Computed values

Formula, Symmetry, Functional, Volume [Å³/atom]
HfZrTi6Mn4, I4/mmm, PET-OMat-S (machine-learned potential), 15.5